We ran r2SCAN+U on NiTiF$_6$ [R$\bar{3}$] and found that its single-axis rms displacement u$_{rms}$ (Ni, 298 K) is 0.081 Å, its single-axis rms displacement u$_{rms}$ (Ti, 298 K) is 0.076 Å and its single-axis rms displacement u$_{rms}$ (F, 298 K) is 0.112 Å.
We ran DFT (r2SCAN) on Ca$_3$Al$_3$NbSi$_2$O$_{14}$ [P321] and found that its root mean square atomic displacement (Si, ∥ c, 298 K) is 0.069 Å, its rms thermal displacement of Si atoms normal to the c axis at 298 K is 0.074 Å, its root mean square atomic displacement (O, ∥ c, 298 K) is 0.086 Å and its rms thermal displacement of O atoms normal to the c axis at 298 K is 0.097 Å.
We ran DFT (r2SCAN) on SrLa$_2$S$_2$F$_4$ [I4/mmm] (at 300 K) and found that its median mean free path of heat carriers is 25 nm, its median v$_g$ of heat-carrying phonons is 2.8 km s⁻¹ and its κ-weighted median phonon relaxation time is 7.5 ps.
We ran DFT (r2SCAN) on Mg$_2$Cr$_3$TiS$_8$ [R$\bar{3}$m] and found that its root mean square atomic displacement (Mg, ∥ c, 298 K) is 0.096 Å, its rms thermal displacement of Mg atoms normal to the c axis at 298 K is 0.098 Å, its root mean square atomic displacement (Cr, ∥ c, 298 K) is 0.088 Å, its rms thermal displacement of Cr atoms normal to the c axis at 298 K is 0.087 Å, its root mean square atomic displacement (Ti, ∥ c, 298 K) is 0.083 Å and its rms thermal displacement of Ti atoms normal to the c axis at 298 K is 0.099 Å.